DFT results

We ran BEEF-vdW on the H6 Ni1 Sr1 (11-20) surface [R-3m, No. 166] (d_slab = 7.0 Å) and found that its calculated band gap is 1.89 eV. When Cu1 F6 Pt1 [P-1, No. 2] is calculated with mBEEF, the largest spin moment on one atom is 0.780 μB. We ran GFN1-xTB (tight binding) on Mo1 Se8 Ta1 W2 [Pmm2, No. 25] and found that its volume is 18.8 Å³/atom. When a rhenium-for-silicon substitution in 2H-SiC [P6₃mc, No. 186] (1/36 substitution) is calculated with r2SCAN+D3(BJ)-ATM, the net spin moment of the cell is 1 μB and the largest spin moment on one atom is 0.522 μB. We ran DD-r2SCANH on S substituting for O (site 7 of 8) in AgNb3O8 [Cm] (1 in 24) and found that its calculated widest gap near the Fermi level is 3.656 eV and its calculated gap between filled and empty levels is 3.656 eV. When Ge3 Nb3 Ta2 Ti1 [R3, No. 146] is calculated with r²SCAN (remark: doubtful: the cell and its end members may not have kept one structure), the energy of mixing from TiNb5Ge3 and TiTa5Ge3 in the R3 structure is -1.255 meV/atom. When the (100) surface of Co2NiAl5 [I4mm] (4.0 Å film) is calculated with HSE12, the density of states within about 0.2 eV of the Fermi level is 0.233 states/eV per atom. We ran r²SCAN on a sheet of LiCrBr4 [P2/m] (2 layers) and found that its largest spin moment on one atom is 2.848 μB. We ran r2SCAN+rVV10 on an iron-for-copper substitution in Co2 Cu1 Hf3 [P4/mmm, No. 123] (1/4 substitution) (remark: doubtful: it includes the strain energy of another functional's geometry) and found that its substitution energy is -2.58 eV. We ran GGA-PBEsol on Ag4 Al3 Ga1 S8 [C2, No. 5] (remark: doubtful: it relaxed to a cell whose proportions differ from the given one's by over 8%) and found that its hole mass (harmonic mean over directions) is 0.595 m_e and its energy of mixing from AgGaS2 and AgAlS2 in the I-42d structure is 0.685 meV/atom. When Cs3F2Cl [P-3m1] is calculated with GGA-PBEsol, the lowest optical phonon at the zone centre (negative if imaginary) is 38.95 cm⁻¹. When S1 Te1 W1 [Imm2, No. 44] is calculated with rVV10, the calculated band gap is 0.70 eV. We ran LDA on LiNbO3-type ZnGeO3 [R3c] and found that its mean electron mass is 0.24 m_e. When the Ag1 Cl5 K4 (1 1 0) surface [I4, No. 79] (d_slab = 13.5 Å) is calculated with LDA, the ionization energy is 4.76 eV. When Ni2 Sn1 Ti2 [P4₂/mnm, No. 136] is calculated with r²SCAN, the energy of formation is -0.50 eV/atom. We ran r²SCAN on the Cu2 P2 U1 (11-20) surface [P-3m1, No. 164] (d_slab = 5.8 Å) (remark: doubtful: the cell isn't fully relaxed) and found that its work function is 3.90 eV. When a neutral vacancy on the sodium sublattice in K1 Na1 Nb1 O5 Sm1 [P4/nmm, No. 129] (36-atom host supercell) is calculated with GGA-PBEsol, the net spin moment of the cell is 19 μB and the largest spin moment on one atom is 4.863 μB. When the (001) surface of LaFeF6 [Fm-3m] (4.3 Å film) is calculated with MACE-MPA-0 (machine-learned potential), the surface energy is 0.77 J/m2. When Au2 Co2 Ni1 Pt3 [P-1, No. 2] is calculated with GGA-PBEsol, the volume is 14.0 Å³/atom. When neutral antisite iodine on the ruthenium sublattice in I3 Ru1 [P6₃/mcm, No. 193] (I-rich limit, 24-atom supercell) is calculated with r2SCAN+rVV10 (remark: doubtful: the reference from which the result counts may be unsound), the defect formation energy is 0.06 eV. When a neutral Mn-on-Au antisite (site 1 of 4) in Mn2Au9Ag [P4/mmm] (24-atom cell, from the pure elements) is calculated with GGA-PBEsol (remark: not the ground state), the defect formation energy is 0.06 eV. We ran r2SCAN+SOC on the neutral indium self-interstitial in Al1 As8 Ga4 In3 [Cm, No. 8] (relative to the pure elements, supercell of 32 atoms) (remark: doubtful: it includes the strain energy of another functional's geometry) and found that its defect formation energy is 3.22 eV. When Zr2Pt3Se10 [C2/m] is calculated with r2SCAN+D3(BJ), the hole mass (harmonic mean over directions) is 1.017 m_e. When the Bi1 Ir1 Se1 (0 0 1) surface [P2₁/c, No. 14] (d_slab = 9.5 Å) is calculated with GGA-PBEsol, the surface energy is 0.73 J/m2. We ran HSE on a cadmium-for-calcium substitution in Ca2 Mg1 Pd4 Sb3 [P-4m2, No. 115] (1/8 substitution) (remark: doubtful: it includes the strain energy of another functional's geometry) and found that its substitution energy is 2.66 eV. When a silver-for-bismuth substitution in Bi1 Ni2 Sc4 Zr1 [Fmmm, No. 69] (1/4 substitution) is calculated with r²SCAN, the lattice constant a is 9.713 Å, the lattice constant b is 9.721 Å, the lattice constant c is 13.75 Å, the mean distance from the doped site to its 10 nearest neighbours is 3.048 Å and the change in volume per atom is -0.939 %. We ran r²SCAN on the Ni7 Zn3 (1 0 0) surface [C2/m, No. 12] (d_slab = 12.4 Å) and found that its density of states within about 0.2 eV of the Fermi level is 0.763 states/eV per atom, its spin polarisation near the Fermi level is -51.34 % and its largest spin moment on one atom is 0.703 μB. We ran r2SCAN+SOC on a silver-for-magnesium substitution in Ca4 In3 Mg1 [R-3m, No. 166] (1/4 substitution) and found that its substitution energy is -0.18 eV. When Cr1 V4 W3 [P4/mmm, No. 123] is calculated with GGA-PBEsol (remark: without LO-TO splitting), the top optical phonon is 335 cm-1. We ran HSE on a neutral vacancy on the arsenic sublattice (site 1 of 2) in As4 La8 P1 Se3 [R-3m, No. 166] (relative to the pure elements, supercell of 32 atoms) (remark: doubtful: it includes the strain energy of another functional's geometry) and found that its defect formation energy is 4.11 eV. When the Ga2 In1 Sb3 (1 1 0) surface [Cmc2₁, No. 36] (d_slab = 4.3 Å) is calculated with r²SCAN, the surface energy is 0.39 J/m2. When the Ag1 Bi2 Cl1 Se3 (0 1 0) surface [P2₁/m, No. 11] (d_slab = 4.1 Å) is calculated with GGA-PBEsol, the surface energy is 0.28 J/m2.